* amorphous In-Ga-Zn-O (In:Ga:Zn = 1:4:1), Ga atom (bonded to 5 O; 3.12 Å from the defect) at interstitial H (charge -1; as a hydroxyl; nearest metals Zn at 2.4 Å, Ga at 2.5 Å, Zn at 2.6 Å, Ga at 2.6 Å and In at 3.1 Å): r2SCAN (remark: such values missed their lab check; a learned potential made the glass; metals trap two of the electrons, and in HSE06 such forms are almost never as stable as charge +1; includes a lasting rearrangement of the glass) C_Q(⁷¹Ga) -13.0 MHz, EFG asymmetry parameter η 0.87
* MoO2Cl2 on 4H-SiC(000-1) terminated by one H atom per surface C atom, not dissociated, surface concentration 1.02E14 cm-2: r2SCAN+rVV10 (remark: the gap nearly closes, so it's sensitive to the cell and method) energy cost of deforming the surface to its adsorbed geometry 0.00 eV, energy cost of distorting the adsorbate from its free geometry to its adsorbed geometry 0.00 eV, adsorbate-surface interaction energy E_int at the adsorbed geometry -0.37 eV, non-local van der Waals contribution to the adsorption energy -0.27 eV, ΔZPE of adsorption 0.00 eV, maximum adsorbate vibrational wavenumber (harmonic approximation) 1022 cm-1
* gas-phase dipolar dissociation e⁻ + Cr(CO)5(PH3) → Cr(CO)4(PH3)⁻ + CO⁺ + e⁻: r2SCAN-D4//ωB97X-D3(BJ) (remark: not checked against measurements) thermodynamic threshold (T = 0 K) 13.83 eV
* amorphous indium gallium oxide with an atomic In:Ga ratio of 1:2, O atom (bonded to 2 In and 2 Ga; 3.49 Å from the defect) at interstitial H (charge +1; as a hydroxyl; nearest metals Ga at 2.6 Å, Ga at 2.6 Å, Ga at 2.7 Å, Ga at 3.1 Å and In at 3.3 Å): HSE06 on r2SCAN geometries (remark: such values missed their lab check; a learned potential made the glass; includes a lasting rearrangement of the glass) ¹⁷O QCC (C_Q) 3.42 MHz
* 2H-WS2 (P63/mmc), N substituting for S (N_S), 2H polytype, at the measured lattice, charge 0, C3v symmetry, local vibrational mode: the highest of 3: RPBE harmonic vibrational frequency 594 cm-1
* gaseous POI, name: iodooxophosphorus: G0W0@ωB97X-D3(BJ)//ωB97X-D3(BJ) (remark: not checked against measurements) electron binding energy of occupied level 7, numbered downward from the highest with degenerate levels taken together 22.1 eV, electron binding energy of occupied level 8, numbered downward from the highest with degenerate levels taken together 31.4 eV
* interstitial H in amorphous In2O3 (in cells of 150 atoms), S4 (150-atom structural model): DD-PBE0 (remark: a learned potential made the glass; the activation energy is too high, to judge by measurements on In-Ga-Zn oxides) minimax barrier for long-range diffusion starting at the lowest-energy site, charge state +1 1.35 eV
* second intermediate in the aqueous cleavage of the B-N bond of B(NH2)(OH)-NHB(NH2)2 (a cluster model of boron nitride) by water (helped by H3PO4), 3 further explicit waters, etchant at 1 mol/L, associative path; at this point: adduct: B3LYP-D4/C-PCM B–N distance to the leaving group 1.520 angstrom
* amorphous indium gallium oxide with an atomic In:Ga ratio of 1:5, O atom (bonded to 3 Ga; to 1 In and 3 Ga without the defect; 2.37 Å from the defect) at an O vacancy (charge +2; the missing O was bonded to 1 In and 2 Ga; nearest metals Ga at 1.7 Å, Ga at 2.3 Å, In at 2.5 Å, Ga at 3.0 Å and Ga at 3.2 Å): r2SCAN (remark: such values missed their lab check; a learned potential made the glass) ¹⁷O QCC (C_Q) 5.64 MHz, EFG asymmetry parameter η 0.37
* reaction [Au(C2H3N3)(H2O)]⁺(aq) ⇌ [Au(C2H3N3)(OH)](aq) + H⁺(aq), ligand, in any protonation state: 1,2,4-triazole: ωB97M-V/SMD//B3LYP-D4 with 12 explicit outer waters plus a DLPNO-CCSD(T) correction found without them (remark: the same calculation in ωB97M-V/SMD missed its lab check; the method's mean absolute error on like measurements is 1.9 log units) acid ionization constant (pK_a) at 25 °C 3.8
* luzonite-type Ga3AlAs4, Sc substituting for Al (Sc_Al), ordered phase of the alloy: r2SCAN Bader charge of the Sc atom in charge state 0 1.68 e
* amorphous In-Ga-Zn oxide (In:Ga:Zn = 1:2:1), O atom (of a hydroxyl; neighbours Ga at 1.87 Å (which has 4 O), Zn at 2.02 Å (4 O); H at 0.970 Å; 0.97 Å from the defect) at interstitial H (charge +1; as a hydroxyl; nearest metals Ga at 2.5 Å, Zn at 2.5 Å, Zn at 2.6 Å, In at 2.8 Å and Ga at 3.0 Å), 1 eV broadening, energy scale calibrated to ZnO's measured peak: r2SCAN with a full core hole (remark: such values missed their lab check; a learned potential made the glass) oxygen K-edge XAS onset (0.25 Mb cross-section threshold) 533.74 eV, normalized first moment of the O K-edge XAS spectrum over 528–548 eV 539.53 eV, location of the 1st of 2 maxima in the O K-edge absorption cross-section 536.2 eV, O K-edge XAS peak position (peak 2 of 2) 539.0 eV
* a regular Hf-O bond near the interface of amorphous HfO2 on amorphous SiO2 (model 2), 0.9 Å into the amorphous HfO2 from interface 1, total charge 0, reaction: Hf-O + H2O → Hf-OH + H-O: HISS (remark: one path at one site in one model; the bonds that change differ from those named; an end point may not be fully relaxed; not checked against measurements) energy of the final state relative to the initial state -0.21 eV
* rock-salt PbSe, Mo substituting for Pb (Mo_Pb): r2SCAN+rVV10 with HSE06 band edges (remark: spin-orbit coupling matters here, and is left out; less sure for a partly filled d or f shell; a charge may not be stable; this method missed its lab check) transition level ε(+/2+) measured from the VBM 0.03 eV, transition level ε(+/2+) measured down from the CBM 0.69 eV
* reaction Rh(acac)(cod)* → Rh(cyclo[CCH2CH2CHCHCH2CH2CH])(acac)* + H* on Rh(211) precovered with 5.6 CH3 per nm², 1.78 nm² cell, acac: acetylacetonate, cod: 1,5-cyclooctadiene: RPBE//rev-vdW-DF2 (remark: the clean surface was searched harder than the layer; it binds differently on the clean surface) difference in gas-referenced transition-state energy between the covered and clean surfaces (covered − clean) 3.69 eV
* interstitial H in amorphous In-Ga-Sn oxide (In:Ga:Sn = 4:1:1), mean over sites: DD-PBE0 + transition-state theory with r2SCAN prefactors (remark: a learned potential made the glass; not checked against measurements) log10 k_hop(100 °C) in s⁻¹, minimum-E_a H⁺ transfer to a neighbouring O, defect charge +1 3.2, log10 k_hop(250 °C) in s⁻¹, minimum-E_a H⁺ transfer to a neighbouring O, defect charge +1 6.0, log10 k_hop(400 °C) in s⁻¹, minimum-E_a H⁺ transfer to a neighbouring O, defect charge +1 7.6
* aqueous cleavage of the Si-C bond of Si(OH)2F-CH2SiH3 (a cluster model of SiC or SiCO) by water (helped by NH3), 3 additional explicit H₂O, etchant at 1 mol L⁻¹, associative reaction path: LC-ωPBE-D3(BJ)/SMD//B3LYP-D4 (remark: this method missed its lab check) Gibbs free energy of the reactant complex relative to the separated reactants at 25 °C 11.8 kJ/mol, relative Gibbs energy of TS1 (Si-O bond forming and H transfer, 25 °C, separated reactants taken as zero) 47.9 kJ/mol, ΔG_IM relative to the sum of the isolated reactants (adduct intermediate, T = 25 °C) 28.7 kJ/mol, G_rel(TS2) at 25 °C (Si–C bond rupture and H transfer, separated reactants = 0) 137.2 kJ/mol, G_rel of the product complex (25 °C, reference: infinitely separated reactants) -69.7 kJ/mol
* zinc-blende InP (F-43m), Mg on In's site next to Si on In's site, in its lowest form at each charge: r2SCAN algebraically smallest eigenvalue of P_ij, the elastic dipole tensor, in the 0 charge state (positive if the crystal expands) -8.9 eV, intermediate eigenvalue of the elastic dipole tensor in charge state 0 (positive for lattice expansion) -8.6 eV, highest principal component of the elastic dipole tensor, P_max (charge state 0, positive for expansion of the host) -8.0 eV
* Si3H8* → SiH3SiHSiH3* + H* on Ni/Si-terminated NiSi(111) with 1.3 iPr-amd per nm², 1.54 nm² cell, iPr-amd: N,N'-diisopropylacetamidinate: r2SCAN+rVV10//rev-vdW-DF2 (remark: not checked against measurements; an adsorbed state may be short-lived; only a state on top of the layer, and a chemisorbed one may have been missed; it may split as it lands) energy change of the surface reaction, each species adsorbed on its own -1.48 eV
* the aqueous cleavage of the Si-O bond of Si(OH)2F-OH by HF2⁻ with NH4⁺, 3 further explicit waters, etchant at 1 mol/L, its parts already together, associative path: DLPNO-CCSD(T)/CBS//B3LYP-D4 plus ωB97M-V/SMD solvation (remark: this method missed its lab check; in ωB97M-V/SMD it lies below a neighboring minimum, so is no barrier from that side) Gibbs free energy of the second transition state (H transfer) relative to the separated reactants at 25 °C 22.8 kJ/mol
* ZnSe, Au substituting for Zn (Au_Zn), charge -1, atom: Zn with 4 Se at 2.41 to 2.47 Å, 4.0 Å from the defect: r2SCAN ΔSCF (remark: such values missed their lab check, which had only other elements) Zn 2p binding energy shift with respect to the pristine bulk -0.42 eV, initial-state component of the zinc 2p XPS chemical shift, referenced to the defect-free host -0.40 eV, screening contribution to the Zn 2p binding-energy shift with respect to the pristine crystal -0.02 eV
* cubic BAs, Be substituting for B (Be_B), charge -1, atom: As with 3 B at 2.06 Å and 1 Be at 2.13 Å, 2.1 Å from the defect: r2SCAN ΔSCF (remark: such values missed their lab check; one k-point can split like atoms by about 0.3 eV) As 3d binding energy shift with respect to the pristine bulk -1.04 eV, initial-state component of the arsenic 3d XPS chemical shift, referenced to the defect-free host -1.08 eV, screening contribution to the As 3d binding-energy shift with respect to the pristine crystal 0.04 eV
* monoclinic ZrO2 (P21/c), interstitial Ni, charge +2: PBEsol Ni–O interatomic distance (4 closest O neighbours) 1.85 angstrom, stretching force constant between nickel and each of its 4 nearest oxygen atoms 11.4 eV/Å², Ni–Zr interatomic distance (2 closest Zr neighbours) 2.52 angstrom, stretching force constant between nickel and each of its 2 nearest zirconium atoms 6.0 eV/Å²
* chlorinated monoclinic HfO2(-111), with 9.2 Cl per nm², ligand transfer Cl* + HBr → Br* + HCl, which hands Br to a top Hf atom (originally bonded to 4 O and 3 Cl), 1.31 nm² cell: rev-vdW-DF2//r2SCAN+rVV10 (remark: r2SCAN+rVV10 missed its lab check on barriers; a far lower form of the product probably exists; a lower path may exist; includes the strain of a crowded layer) transition-state energy relative to the adsorbed products 1.37 eV